Q: What does GGA-PBEsol give for rhombohedral RbScTe2 in R-3m?
A: The hole mass (harmonic mean over directions) is 0.270 m_e, the shear modulus (Hill average) is 19.22 GPa, the Young's modulus (Hill average) is 48.19 GPa, the elastic constant C11 is 58.81 GPa and the elastic constant C12 is 17.07 GPa.

Q: What does SCAN give for monoclinic BaBiO3 in C2/m?
A: The calculated band gap is 0.21 eV.

Q: What does GGA-PBEsol give for tetragonal NbAsP in P4/nmm?
A: The density is 6.961 g/cm³, the mean distance to the nearest neighbour is 2.591 Å, the lattice constant a is 3.515 Å, the lattice constant c is 7.675 Å and the mean distance from the Nb site to its 9 nearest neighbours is 2.664 Å.

Task: estimate the GGA-PBEsol result for cubic TiNbVW in F-43m (+1.5% biaxial strain parallel to (001)).
Answer: lowest optical phonon at the zone centre (negative if imaginary) 157.9 cm⁻¹

Q: What does r²SCAN give for rhombohedral NaIrF6 in R-3 (+3% axial strain in the [1-100] direction)?
A: The magnetic moment is 0.25 μB per atom.

Task: estimate the r2SCAN+SOC result for tetragonal AgCuHgSnS4 in I-4.
Answer: formation energy -0.37 eV per atom

Task: estimate the MACE-MPA-0 (machine-learned potential) result for Ti2AuC in R-3m (remark: without LO-TO splitting).
Answer: highest zone-center phonon 467 cm⁻¹

Task: estimate the rSCAN result for LaPdZnGe2 in I-4m2 (remark: doubtful: it includes the strain energy of another functional's geometry).
Answer: formation energy -0.77 eV per atom

Task: estimate the BEEF-vdW result for open-framework Si (Si24) in Cmcm (remark: without LO-TO splitting).
Answer: highest zone-center phonon 523 cm⁻¹
Experiment gives Si (Fd-3m) a highest zone-centre phonon of 520 cm⁻¹ (Raman scattering).

Task: estimate the r²SCAN result for Ge2SSe3 in P-3m1 (remark: doubtful: the gap is so narrow that the bands may be crossed or inverted).
Answer: calculated smallest direct gap 0.287 eV

Task: estimate the r2SCAN+D3(BJ)-ATM result for tetragonal Li2InGaO4 in I-4.
Answer: hole mass (harmonic mean over directions) 1.048 m_e

Q: What does GGA-PBEsol give for rhombohedral Zn4S2SeTe in R3m?
A: The formation energy is -0.40 eV per atom.